DFT results

According to DFT-r2SCAN, Ge_i diffusion in 4H-SiC (path: the lowest for long-range travel within one plane, charge 0) (remark: a rival form or path lies close; not checked against measurements) has a migration barrier at a hydrostatic volumetric strain of -1.5% of 1.802 eV, a migration barrier at a hydrostatic volumetric strain of +1.5% of 1.962 eV, a migration barrier E_m (ε_biaxial = +2%, (001) plane) of 2.154 eV, an activation energy for migration in the most favorable orientation, uniaxially stressed along [100] to -1% strain of 1.814 eV and an activation energy for migration in the most favorable orientation, uniaxially stressed along [100] to +1% strain of 1.897 eV. According to DFT-r2SCAN, N_i diffusion in rutile GeO2 [P42/mnm] (path: the lowest for long-range travel, charge +1) (remark: not checked against measurements) has a migration barrier at a hydrostatic volumetric strain of -1.5% of 0.850 eV, a migration barrier at a hydrostatic volumetric strain of +1.5% of 0.862 eV, a migration barrier E_m (ε_biaxial = -2%, (001) plane) of 0.953 eV, a migration barrier E_m (ε_biaxial = +2%, (001) plane) of 0.744 eV, an activation energy for migration in the most favorable orientation, uniaxially stressed along [100] to -1% strain of 0.835 eV and an activation energy for migration in the most favorable orientation, uniaxially stressed along [100] to +1% strain of 0.807 eV. According to DFT-r2SCAN, Pd_i diffusion in GaN (path: the lowest for long-range travel within one plane, charge 0) (remark: it may have changed its form; not checked against measurements) has a migration barrier at a hydrostatic volumetric strain of -1.5% of 0.694 eV, a migration barrier E_m (ε_biaxial = -2%, (001) plane) of 0.560 eV and an activation energy for migration in the most favorable orientation, uniaxially stressed along [100] to +1% strain of 0.753 eV. At the DFT-PBEsol level, diffusion of iridium-site silver via iridium vacancies in Ir (path: the lowest for long-range travel) (remark: a rival form or path lies close; this method missed its lab check) shows a migration barrier at a hydrostatic volumetric strain of -1.5% of 2.934 eV, a migration barrier at a hydrostatic volumetric strain of +1.5% of 2.698 eV, an E_m at -2% biaxial (111) in-plane strain, most favourable orientation of 2.914 eV, an E_m at +2% biaxial (111) in-plane strain, most favourable orientation of 2.495 eV, an activation energy for migration in the most favorable orientation, uniaxially stressed along [100] to -1% strain of 2.750 eV and an activation energy for migration in the most favorable orientation, uniaxially stressed along [100] to +1% strain of 2.638 eV. At the DFT-r2SCAN level, Zn migration by the interstitial mechanism in diamond cubic Si [Fd-3m] (path: the lowest for long-range travel, charge 0) (remark: this method missed its lab check) shows a migration barrier at a hydrostatic volumetric strain of -1.5% of 0.908 eV, a migration barrier at a hydrostatic volumetric strain of +1.5% of 0.872 eV, an E_m at -2% biaxial (001) in-plane strain, most favourable orientation of 0.896 eV, an E_m at +2% biaxial (001) in-plane strain, most favourable orientation of 0.815 eV, an activation energy for migration in the most favorable orientation, uniaxially stressed along [110] to -1% strain of 0.847 eV and an activation energy for migration in the most favorable orientation, uniaxially stressed along [110] to +1% strain of 0.816 eV. According to DFT-r2SCAN, Pt migration by the interstitial mechanism in HfZrO4 [Pc] (an ordered alloy, path: the lowest for long-range travel along one line, charge +2) (remark: a rival form or path lies close; not checked against measurements) has a migration barrier at a hydrostatic volumetric strain of -1.5% of 2.308 eV, a migration barrier at a hydrostatic volumetric strain of +1.5% of 2.127 eV, a migration barrier E_m (ε_biaxial = -2%, (001) plane) of 2.260 eV, a migration barrier E_m (ε_biaxial = +2%, (001) plane) of 2.249 eV, an activation energy for migration with uniaxial stress along [100] giving -1% strain of 2.164 eV and an activation energy for migration with uniaxial stress along [100] giving +1% strain of 2.260 eV. According to DFT-PBEsol, diffusion of tungsten-site silicon via tungsten vacancies in W (path: the lowest for long-range travel) (remark: this method missed its lab check) has a migration barrier at a hydrostatic volumetric strain of -1.5% of 1.852 eV, a migration barrier at a hydrostatic volumetric strain of +1.5% of 1.849 eV, an E_m at -2% biaxial (110) in-plane strain, most favourable orientation of 1.719 eV, an E_m at +2% biaxial (110) in-plane strain, most favourable orientation of 1.710 eV, an activation energy for migration in the most favorable orientation, uniaxially stressed along [100] to -1% strain of 1.838 eV and an activation energy for migration in the most favorable orientation, uniaxially stressed along [100] to +1% strain of 1.836 eV. According to DFT-r2SCAN, diffusion of aluminum-site beryllium via aluminum vacancies in alpha-Al2O3 (path: the lowest for long-range travel within one plane, charge -4) (remark: the pair may not be bound; a rival form or path lies close; not checked against measurements) has a migration barrier at a hydrostatic volumetric strain of -1.5% of 2.235 eV, a migration barrier at a hydrostatic volumetric strain of +1.5% of 1.971 eV, a migration barrier E_m (ε_biaxial = -2%, (001) plane) of 2.187 eV, a migration barrier E_m (ε_biaxial = +2%, (001) plane) of 1.924 eV, an activation energy for migration in the most favorable orientation, uniaxially stressed along [100] to -1% strain of 2.093 eV and an activation energy for migration in the most favorable orientation, uniaxially stressed along [100] to +1% strain of 2.071 eV. According to DFT-r2SCAN, Na_i diffusion in Ge (path: the lowest for long-range travel, charge +1) (remark: this method missed its lab check) has a migration barrier at a hydrostatic volumetric strain of -1.5% of 1.000 eV, a migration barrier at a hydrostatic volumetric strain of +1.5% of 0.938 eV, an E_m at -2% biaxial (001) in-plane strain, most favourable orientation of 1.019 eV, an E_m at +2% biaxial (001) in-plane strain, most favourable orientation of 0.911 eV, an activation energy for migration in the most favorable orientation, uniaxially stressed along [110] to -1% strain of 0.951 eV and an activation energy for migration in the most favorable orientation, uniaxially stressed along [110] to +1% strain of 0.926 eV. At the DFT-PBEsol level, diffusion of nickel-site tin via nickel vacancies in MnP-type NiSi [Pnma] (path: the lowest for long-range travel along one line) (remark: a rival form or path lies close; not checked against measurements) shows a migration barrier at a hydrostatic volumetric strain of -1.5% of 2.455 eV, a migration barrier at a hydrostatic volumetric strain of +1.5% of 2.334 eV, a migration barrier E_m (ε_biaxial = -2%, (001) plane) of 2.699 eV, a migration barrier E_m (ε_biaxial = +2%, (001) plane) of 2.053 eV, an activation energy for migration with uniaxial stress along [100] giving -1% strain of 2.493 eV and an activation energy for migration with uniaxial stress along [100] giving +1% strain of 2.316 eV. According to DFT-PBEsol, diffusion of copper-site niobium via copper vacancies in Cu (path: the lowest for long-range travel) (remark: a rival form or path lies close; this method missed its lab check) has a migration barrier at a hydrostatic volumetric strain of -1.5% of 0.757 eV, a migration barrier at a hydrostatic volumetric strain of +1.5% of 0.691 eV, an E_m at -2% biaxial (111) in-plane strain, most favourable orientation of 0.784 eV, an E_m at +2% biaxial (111) in-plane strain, most favourable orientation of 0.686 eV, an activation energy for migration in the most favorable orientation, uniaxially stressed along [100] to -1% strain of 0.693 eV and an activation energy for migration in the most favorable orientation, uniaxially stressed along [100] to +1% strain of 0.683 eV. According to DFT-r2SCAN, B_i diffusion in ZrSiO4 [I41/amd] (path: the lowest for long-range travel along one line, charge +3) (remark: not checked against measurements) has a migration barrier at a hydrostatic volumetric strain of -1.5% of 0.563 eV, a migration barrier at a hydrostatic volumetric strain of +1.5% of 0.489 eV, a migration barrier E_m (ε_biaxial = -2%, (001) plane) of 0.640 eV, a migration barrier E_m (ε_biaxial = +2%, (001) plane) of 0.417 eV, an activation energy for migration in the most favorable orientation, uniaxially stressed along [100] to -1% strain of 0.545 eV and an activation energy for migration in the most favorable orientation, uniaxially stressed along [100] to +1% strain of 0.488 eV. According to DFT-PBEsol, diffusion of cobalt-site magnesium via cobalt vacancies in CaF2-type CoSi2 (path: the lowest for long-range travel) (remark: not checked against measurements) has a migration barrier at a hydrostatic volumetric strain of -1.5% of 3.211 eV, a migration barrier at a hydrostatic volumetric strain of +1.5% of 3.063 eV, an E_m at -2% biaxial (001) in-plane strain, most favourable orientation of 3.071 eV, an E_m at +2% biaxial (001) in-plane strain, most favourable orientation of 2.877 eV, an activation energy for migration in the most favorable orientation, uniaxially stressed along [100] to -1% strain of 3.098 eV and an activation energy for migration in the most favorable orientation, uniaxially stressed along [100] to +1% strain of 3.092 eV. At the DFT-PBEsol level, C_i diffusion in alpha-Ta (path: the lowest for long-range travel) (remark: this method missed its lab check) shows a migration barrier at a hydrostatic volumetric strain of -1.5% of 1.631 eV, a migration barrier at a hydrostatic volumetric strain of +1.5% of 1.594 eV, an E_m at -2% biaxial (110) in-plane strain, most favourable orientation of 1.581 eV, an E_m at +2% biaxial (110) in-plane strain, most favourable orientation of 1.631 eV, an activation energy for migration in the most favorable orientation, uniaxially stressed along [100] to -1% strain of 1.579 eV and an activation energy for migration in the most favorable orientation, uniaxially stressed along [100] to +1% strain of 1.658 eV. At the RPBE level, diffusion of cobalt-site molybdenum via cobalt vacancies in hcp Co (path: the lowest for long-range travel) (remark: a rival form or path lies close; this method missed its lab check) shows a migration barrier at a hydrostatic volumetric strain of -1.5% of 0.943 eV, a migration barrier at a hydrostatic volumetric strain of +1.5% of 0.853 eV, a migration barrier E_m (ε_biaxial = -2%, (001) plane) of 0.950 eV, a migration barrier E_m (ε_biaxial = +2%, (001) plane) of 0.825 eV, an activation energy for migration in the most favorable orientation, uniaxially stressed along [100] to -1% strain of 0.864 eV and an activation energy for migration in the most favorable orientation, uniaxially stressed along [100] to +1% strain of 0.861 eV. At the DFT-r2SCAN level, Al_i diffusion in HfO2 [Pca21] (path: the lowest for long-range travel along one line, charge +1) (remark: a rival form or path lies close; not checked against measurements) shows a migration barrier at a hydrostatic volumetric strain of -1.5% of 2.181 eV, a migration barrier E_m (ε_biaxial = -2%, (001) plane) of 2.172 eV, a migration barrier E_m (ε_biaxial = +2%, (001) plane) of 1.814 eV and an activation energy for migration with uniaxial stress along [100] giving -1% strain of 2.151 eV. According to DFT-r2SCAN, N_i diffusion in baddeleyite (ZrO2) (path: the lowest for long-range travel within one plane, charge +3) (remark: not checked against measurements) has a migration barrier at a hydrostatic volumetric strain of -1.5% of 2.011 eV, a migration barrier at a hydrostatic volumetric strain of +1.5% of 1.851 eV, a migration barrier E_m (ε_biaxial = -2%, (001) plane) of 1.972 eV, a migration barrier E_m (ε_biaxial = +2%, (001) plane) of 1.690 eV, an activation energy for migration with uniaxial stress along [100] giving -1% strain of 1.942 eV and an activation energy for migration with uniaxial stress along [100] giving +1% strain of 1.900 eV. At the DFT-PBEsol level, diffusion of silicon-site phosphorus via silicon vacancies in C54 TiSi2 (path: the lowest for long-range travel along one line) (remark: a rival form or path lies close; not checked against measurements) shows a migration barrier at a hydrostatic volumetric strain of -1.5% of 0.901 eV, a migration barrier at a hydrostatic volumetric strain of +1.5% of 0.856 eV, a migration barrier E_m (ε_biaxial = -2%, (001) plane) of 0.927 eV, a migration barrier E_m (ε_biaxial = +2%, (001) plane) of 0.829 eV, an activation energy for migration with uniaxial stress along [100] giving -1% strain of 0.915 eV and an activation energy for migration with uniaxial stress along [100] giving +1% strain of 0.844 eV. At the DFT-PBEsol level, F_i diffusion in Ru (path: the lowest for long-range travel along one line) (remark: a rival form or path lies close; this method missed its lab check) shows a migration barrier at a hydrostatic volumetric strain of -1.5% of 0.485 eV, a migration barrier at a hydrostatic volumetric strain of +1.5% of 0.489 eV, a migration barrier E_m (ε_biaxial = -2%, (001) plane) of 1.114 eV, a migration barrier E_m (ε_biaxial = +2%, (001) plane) of 0.011 eV, an activation energy for migration with uniaxial stress along [100] giving -1% strain of 0.590 eV and an activation energy for migration with uniaxial stress along [100] giving +1% strain of 0.388 eV. At the DFT-r2SCAN level, S_i diffusion in α-quartz SiO2 [P3221] (path: the lowest for long-range travel along one line, charge -2) (remark: a rival form or path lies close; not checked against measurements) shows a migration barrier at a hydrostatic volumetric strain of -1.5% of 0.450 eV, a migration barrier at a hydrostatic volumetric strain of +1.5% of 0.426 eV, an activation energy for migration in the most favorable orientation, uniaxially stressed along [100] to -1% strain of 0.473 eV and an activation energy for migration in the most favorable orientation, uniaxially stressed along [100] to +1% strain of 0.448 eV. At the DFT-r2SCAN level, diffusion of arsenic-site phosphorus via arsenic vacancies in GaAs (path: the lowest for long-range travel, charge +1) (remark: a rival form or path lies close; this method missed its lab check) shows a migration barrier at a hydrostatic volumetric strain of -1.5% of 2.585 eV, a migration barrier at a hydrostatic volumetric strain of +1.5% of 2.497 eV, an E_m at -2% biaxial (001) in-plane strain, most favourable orientation of 2.209 eV, an E_m at +2% biaxial (001) in-plane strain, most favourable orientation of 2.259 eV, an activation energy for migration in the most favorable orientation, uniaxially stressed along [110] to -1% strain of 2.500 eV and an activation energy for migration in the most favorable orientation, uniaxially stressed along [110] to +1% strain of 2.486 eV. At the DFT-r2SCAN level, Pt_i diffusion in bixbyite In2O3 (path: the lowest for long-range travel, charge +2) (remark: depends on the cell's size; a rival form or path lies close; not checked against measurements) shows a migration barrier at a hydrostatic volumetric strain of -1.5% of 1.471 eV, a migration barrier at a hydrostatic volumetric strain of +1.5% of 1.233 eV, an E_m at -2% biaxial (001) in-plane strain, most favourable orientation of 1.872 eV, an E_m at +2% biaxial (001) in-plane strain, most favourable orientation of 1.355 eV, an activation energy for migration in the most favorable orientation, uniaxially stressed along [110] to -1% strain of 1.377 eV and an activation energy for migration in the most favorable orientation, uniaxially stressed along [110] to +1% strain of 1.310 eV. At the DFT-r2SCAN level, Al migration by the vacancy mechanism in cubic Y2O3 [Ia-3] (path: the lowest for long-range travel, on Y's site, paired with a vacancy of Y, charge -3) (remark: a rival form or path lies close; not checked against measurements) shows a migration barrier at a hydrostatic volumetric strain of -1.5% of 2.303 eV, a migration barrier at a hydrostatic volumetric strain of +1.5% of 2.129 eV, an E_m at -2% biaxial (001) in-plane strain, most favourable orientation of 2.201 eV, an E_m at +2% biaxial (001) in-plane strain, most favourable orientation of 2.107 eV, an activation energy for migration in the most favorable orientation, uniaxially stressed along [110] to -1% strain of 2.209 eV and an activation energy for migration in the most favorable orientation, uniaxially stressed along [110] to +1% strain of 2.281 eV. According to DFT-r2SCAN, Cr_i diffusion in ZnO (path: the lowest for long-range travel within one plane, charge +3) (remark: the supercell may bias an open shell's anisotropy; not checked against measurements) has a migration barrier at a hydrostatic volumetric strain of -1.5% of 1.450 eV, a migration barrier at a hydrostatic volumetric strain of +1.5% of 1.256 eV, a migration barrier E_m (ε_biaxial = -2%, (001) plane) of 1.373 eV, a migration barrier E_m (ε_biaxial = +2%, (001) plane) of 1.315 eV, an activation energy for migration in the most favorable orientation, uniaxially stressed along [100] to -1% strain of 1.329 eV and an activation energy for migration in the most favorable orientation, uniaxially stressed along [100] to +1% strain of 1.311 eV. At the DFT-r2SCAN level, Mg_i diffusion in anatase TiO2 [I41/amd] (path: the lowest for long-range travel, charge +2) (remark: not checked against measurements) shows a migration barrier at a hydrostatic volumetric strain of -1.5% of 0.671 eV, a migration barrier at a hydrostatic volumetric strain of +1.5% of 0.601 eV, a migration barrier E_m (ε_biaxial = -2%, (001) plane) of 0.506 eV, a migration barrier E_m (ε_biaxial = +2%, (001) plane) of 0.777 eV, an activation energy for migration in the most favorable orientation, uniaxially stressed along [100] to -1% strain of 0.569 eV and an activation energy for migration in the most favorable orientation, uniaxially stressed along [100] to +1% strain of 0.628 eV. According to DFT-r2SCAN, B_i diffusion in InP (path: the lowest for long-range travel, charge +1) (remark: a rival form or path lies close; this method missed its lab check) has a migration barrier at a hydrostatic volumetric strain of -1.5% of 0.699 eV, a migration barrier at a hydrostatic volumetric strain of +1.5% of 0.825 eV, an E_m at -2% biaxial (001) in-plane strain, most favourable orientation of 0.633 eV, an E_m at +2% biaxial (001) in-plane strain, most favourable orientation of 0.812 eV, an activation energy for migration in the most favorable orientation, uniaxially stressed along [110] to -1% strain of 0.731 eV and an activation energy for migration in the most favorable orientation, uniaxially stressed along [110] to +1% strain of 0.788 eV. According to DFT-r2SCAN, Ag_i diffusion in cubic diamond (C) (path: the lowest for long-range travel, charge 0) (remark: a change of spin could lower the barrier; a rival form or path lies close; this method missed its lab check) has a migration barrier at a hydrostatic volumetric strain of -1.5% of 6.219 eV, a migration barrier at a hydrostatic volumetric strain of +1.5% of 6.175 eV, an E_m at -2% biaxial (001) in-plane strain, most favourable orientation of 6.635 eV, an E_m at +2% biaxial (001) in-plane strain, most favourable orientation of 6.317 eV, an activation energy for migration in the most favorable orientation, uniaxially stressed along [110] to -1% strain of 6.088 eV and an activation energy for migration in the most favorable orientation, uniaxially stressed along [110] to +1% strain of 6.256 eV. At the RPBE level, iron vacancy diffusion in bcc Fe [Im-3m] (path: a nearest-neighbour hop) (remark: this method missed its lab check) shows a migration barrier at a hydrostatic volumetric strain of -1.5% of 0.669 eV, a migration barrier at a hydrostatic volumetric strain of +1.5% of 0.627 eV, an E_m at -2% biaxial (110) in-plane strain, most favourable orientation of 0.598 eV, an E_m at +2% biaxial (110) in-plane strain, most favourable orientation of 0.532 eV, an activation energy for migration in the most favorable orientation, uniaxially stressed along [100] to -1% strain of 0.654 eV and an activation energy for migration in the most favorable orientation, uniaxially stressed along [100] to +1% strain of 0.645 eV. At the DFT-r2SCAN level, diffusion of calcium-site copper via calcium vacancies in CaF2 [Fm-3m] (path: the lowest for long-range travel, charge -2) (remark: a rival form or path lies close; the supercell may bias an open shell's anisotropy; not checked against measurements) shows a migration barrier at a hydrostatic volumetric strain of -1.5% of 1.931 eV, a migration barrier at a hydrostatic volumetric strain of +1.5% of 1.758 eV, an E_m at -2% biaxial (001) in-plane strain, most favourable orientation of 1.845 eV, an E_m at +2% biaxial (001) in-plane strain, most favourable orientation of 1.611 eV, an activation energy for migration in the most favorable orientation, uniaxially stressed along [110] to -1% strain of 1.821 eV and an activation energy for migration in the most favorable orientation, uniaxially stressed along [110] to +1% strain of 1.808 eV. According to DFT-r2SCAN, Li_i diffusion in GaP (path: the lowest for long-range travel, charge +1) (remark: not checked against measurements) has a migration barrier at a hydrostatic volumetric strain of -1.5% of 0.668 eV, a migration barrier at a hydrostatic volumetric strain of +1.5% of 0.632 eV, an E_m at -2% biaxial (001) in-plane strain, most favourable orientation of 0.674 eV, an E_m at +2% biaxial (001) in-plane strain, most favourable orientation of 0.620 eV, an activation energy for migration in the most favorable orientation, uniaxially stressed along [110] to -1% strain of 0.645 eV and an activation energy for migration in the most favorable orientation, uniaxially stressed along [110] to +1% strain of 0.633 eV. At the DFT-PBEsol level, B_i diffusion in Nb (path: the lowest for long-range travel) (remark: this method makes the host too soft in shear; an unconfirmed saddle; this method missed its lab check) shows a migration barrier at a hydrostatic volumetric strain of -1.5% of 0.913 eV, a migration barrier at a hydrostatic volumetric strain of +1.5% of 0.902 eV, an E_m at -2% biaxial (110) in-plane strain, most favourable orientation of 0.786 eV, an E_m at +2% biaxial (110) in-plane strain, most favourable orientation of 0.937 eV, an activation energy for migration in the most favorable orientation, uniaxially stressed along [100] to -1% strain of 0.839 eV and an activation energy for migration in the most favorable orientation, uniaxially stressed along [100] to +1% strain of 0.925 eV. According to DFT-r2SCAN, Ag_i diffusion in MgO (path: the lowest for long-range travel, charge +1) (remark: a rival form or path lies close; not checked against measurements) has a migration barrier at a hydrostatic volumetric strain of -1.5% of 0.087 eV, a migration barrier at a hydrostatic volumetric strain of +1.5% of 0.087 eV, an E_m at -2% biaxial (001) in-plane strain, most favourable orientation of 0.054 eV, an activation energy for migration in the most favorable orientation, uniaxially stressed along [110] to -1% strain of 0.064 eV and an activation energy for migration in the most favorable orientation, uniaxially stressed along [110] to +1% strain of 0.029 eV.